{"compound": "WC-type BRu", "method": "GGA-PBEsol", "phonon-limited resistivity at 300 K along the best direction [μΩ cm]": 4.76, "ratio of the highest to the lowest resistivity by direction": 3.65, "phonon-limited resistivity at 77 K by Ziman's formula [μΩ cm]": 0.41, "rise of the phonon-limited resistivity with temperature at 300 K [% per K]": 0.443, "Drude lifetime of the electrons at 300 K [fs]": 22.5, "plasma energy in PBEsol [eV]": 5.89}
{"compound": "N4Nb3", "space_group": "Amm2", "method": "GGA-PBEsol", "phonon-limited resistivity at 300 K along the best direction [μΩ cm]": 40.74, "ratio of the highest to the lowest resistivity by direction": 16.67, "phonon-limited resistivity at 77 K by Ziman's formula [μΩ cm]": 4.04, "rise of the phonon-limited resistivity with temperature at 300 K [% per K]": 0.461, "Drude lifetime of the electrons at 300 K [fs]": 9.3, "plasma energy in PBEsol [eV]": 2.95}
{"compound": "AlPPd5", "space_group": "P4/mmm", "method": "GGA-PBEsol", "phonon-limited resistivity at 300 K along the best direction [μΩ cm]": 9.74, "ratio of the highest to the lowest resistivity by direction": 1.70, "phonon-limited resistivity at 77 K by Ziman's formula [μΩ cm]": 2.37, "rise of the phonon-limited resistivity with temperature at 300 K [% per K]": 0.36, "Drude lifetime of the electrons at 300 K [fs]": 34.4, "plasma energy in PBEsol [eV]": 3.25}
{"compound": "B2HfTcTi", "space_group": "Pmc21", "method": "r²SCAN", "phonon-limited resistivity at 300 K along the best direction [μΩ cm]": 7.30, "ratio of the highest to the lowest resistivity by direction": 3.82, "phonon-limited resistivity at 77 K by Ziman's formula in r2SCAN [μΩ cm]": 1.04, "rise of the phonon-limited resistivity with temperature at 300 K in r2SCAN [% per K]": 0.443, "Drude lifetime of the electrons at 300 K in r2SCAN [fs]": 23.3, "plasma energy in r2SCAN [eV]": 3.85}
{"compound": "Al2Ba3Sn2", "space_group": "Immm", "method": "GGA-PBEsol", "phonon-limited resistivity at 300 K along the best direction [μΩ cm]": 44.90, "ratio of the highest to the lowest resistivity by direction": 15.25, "phonon-limited resistivity at 77 K by Ziman's formula [μΩ cm]": 17.53, "rise of the phonon-limited resistivity with temperature at 300 K [% per K]": 0.35, "Drude lifetime of the electrons at 300 K [fs]": 13.0, "plasma energy in PBEsol [eV]": 2.06}
{"compound": "antiperovskite La3AlN", "space_group": "Pm-3m", "method": "GGA-PBEsol", "phonon-limited resistivity at 300 K along the best direction [μΩ cm]": 32.26, "ratio of the highest to the lowest resistivity by direction": 1.00, "phonon-limited resistivity at 77 K by Ziman's formula [μΩ cm]": 5.76, "rise of the phonon-limited resistivity with temperature at 300 K [% per K]": 0.36, "Drude lifetime of the electrons at 300 K [fs]": 10.6, "plasma energy in PBEsol [eV]": 3.78}
{"compound": "Al2Ge2Mg", "space_group": "P-3m1", "method": "GGA-PBEsol", "phonon-limited resistivity at 300 K along the best direction [μΩ cm]": 64.37, "ratio of the highest to the lowest resistivity by direction": 1.00, "phonon-limited resistivity at 77 K by Ziman's formula [μΩ cm]": 12.45, "rise of the phonon-limited resistivity with temperature at 300 K [% per K]": 0.35, "Drude lifetime of the electrons at 300 K [fs]": 9.7, "plasma energy in PBEsol [eV]": 2.81}
{"compound": "KO3W", "space_group": "Pm-3m", "method": "GGA-PBEsol", "phonon-limited resistivity at 300 K along the best direction [μΩ cm]": 5.85, "ratio of the highest to the lowest resistivity by direction": 1.00, "resistivity at 300 K of a square wire 8 nm wide [μΩ cm]": 14.4}
{"compound": "Cu2P2Zr", "space_group": "P-3m1", "method": "GGA-PBEsol", "phonon-limited resistivity at 300 K along the best direction [μΩ cm]": 14.21, "ratio of the highest to the lowest resistivity by direction": 1.60, "phonon-limited resistivity at 77 K by Ziman's formula [μΩ cm]": 2.29, "rise of the phonon-limited resistivity with temperature at 300 K [% per K]": 0.39, "Drude lifetime of the electrons at 300 K [fs]": 27.9, "plasma energy in PBEsol [eV]": 3.04}
{"compound": "Ba2Cu2I", "space_group": "P-6m2", "method": "GGA-PBEsol", "phonon-limited resistivity at 300 K along the best direction [μΩ cm]": 38.09, "ratio of the highest to the lowest resistivity by direction": 25.84, "resistivity at 300 K of a square wire 8 nm wide [μΩ cm]": 52.1}
{"compound": "CsHgPd3S2", "space_group": "R-3m", "method": "GGA-PBEsol", "phonon-limited resistivity at 300 K along the best direction [μΩ cm]": 6.21, "ratio of the highest to the lowest resistivity by direction": 444.16}
{"compound": "Mg2PdPt4Zn3", "space_group": "Pmmm", "method": "GGA-PBEsol", "phonon-limited resistivity at 300 K along the best direction [μΩ cm]": 2.81, "ratio of the highest to the lowest resistivity by direction": 2.34, "phonon-limited resistivity at 77 K by Ziman's formula [μΩ cm]": 0.73, "rise of the phonon-limited resistivity with temperature at 300 K [% per K]": 0.353, "Drude lifetime of the electrons at 300 K [fs]": 31.0, "plasma energy in PBEsol [eV]": 6.35}
{"compound": "HLiPd2", "space_group": "I4/mmm", "method": "GGA-PBEsol", "phonon-limited resistivity at 300 K along the best direction [μΩ cm]": 4.08, "ratio of the highest to the lowest resistivity by direction": 1.19, "phonon-limited resistivity at 77 K by Ziman's formula [μΩ cm]": 0.64, "rise of the phonon-limited resistivity with temperature at 300 K [% per K]": 0.404, "Drude lifetime of the electrons at 300 K [fs]": 25.4, "plasma energy in PBEsol [eV]": 6.69}
{"compound": "Sc3AlN", "space_group": "Pm-3m", "method": "GGA-PBEsol", "phonon-limited resistivity at 300 K along the best direction [μΩ cm]": 20.22, "ratio of the highest to the lowest resistivity by direction": 1.00, "phonon-limited resistivity at 77 K by Ziman's formula [μΩ cm]": 1.55, "rise of the phonon-limited resistivity with temperature at 300 K [% per K]": 0.42, "Drude lifetime of the electrons at 300 K [fs]": 25.6, "plasma energy in PBEsol [eV]": 3.08}
{"compound": "PdPtZn2", "space_group": "P4/mmm", "method": "GGA-PBEsol", "phonon-limited resistivity at 300 K along the best direction [μΩ cm]": 2.54, "ratio of the highest to the lowest resistivity by direction": 1.85, "phonon-limited resistivity at 77 K by Ziman's formula [μΩ cm]": 0.69, "rise of the phonon-limited resistivity with temperature at 300 K [% per K]": 0.35, "Drude lifetime of the electrons at 300 K [fs]": 27.0, "plasma energy in PBEsol [eV]": 7.03}
{"compound": "LaNi2GeP", "space_group": "I4mm", "method": "GGA-PBEsol", "phonon-limited resistivity at 300 K along the best direction [μΩ cm]": 14.38, "ratio of the highest to the lowest resistivity by direction": 2.18, "phonon-limited resistivity at 77 K by Ziman's formula [μΩ cm]": 3.74, "rise of the phonon-limited resistivity with temperature at 300 K [% per K]": 0.36, "Drude lifetime of the electrons at 300 K [fs]": 11.1, "plasma energy in PBEsol [eV]": 4.43}